First-principles data

formula; symmetry; functional; remark; result
rhombohedral CoSnF6; R-3; r²SCAN+U; -; "distance between the nearest tin and fluorine atoms 1.97 Å; distance between the nearest cobalt and fluorine atoms 2.04 Å"
C13H13NO3S; P-1; r²SCAN+rVV10; -; electron effective mass 4.70 mₑ
monoclinic As2SeS2; P21/c; r²SCAN+rVV10; -; "electric field gradient V_zz at Se -37.2 ×10²¹ V/m²; quadrupole asymmetry parameter for selenium 0.42"
tau-phase U2Co21B6; -; DFT-r2SCAN; -; density of states at the Fermi level 0.84 per eV per atom
tetragonal Y2ZrGa2; P4/mbm; DFT-r2SCAN; metallic, and in good metals electrons carry most of the heat; "Pugh ratio (K/G) 1.64; v_l 4.96 km/s; transverse elastic wave velocity v_t 2.87 km/s; average sound speed v_avg 3.19 km/s; Debye temperature (Θ_D) 331 K; minimum lattice thermal conductivity 0.72 W m-1 K-1"
La5Zn; P4/mmm; DFT-r2SCAN; -; "Drude plasma frequency 3.07 eV; Fermi velocity v_F (rms) 3.40 ×10⁵ m/s; interconnect figure of merit ρλ 18.9 ×10⁻¹⁶ Ω m²; min. plasma freq. 2.07 eV; ω_p,max 3.46 eV; best-axis ρλ 15.3 ×10⁻¹⁶ Ω m²"
triclinic CdNi(TeO3)2; P1; r²SCAN+U; -; "mean Bader charge on cadmium atoms 1.33 e; mean Bader charge on nickel atoms 1.36 e; mean Bader charge on tellurium atoms 2.35 e; mean Bader charge on oxygen atoms -1.23 e"
orthorhombic AgIn2; Cmmm; DFT-r2SCAN; -; "electric field gradient V_zz at Ag 1.63 ×10²¹ V/m²; quadrupole asymmetry parameter for silver 0.09; electric field gradient V_zz at In 2.98 ×10²¹ V/m²; quadrupole asymmetry parameter for indium 0.33; absolute value of the nuclear quadrupole coupling constant of indium 55.6 MHz; highest NQR transition frequency for In 9.18 MHz"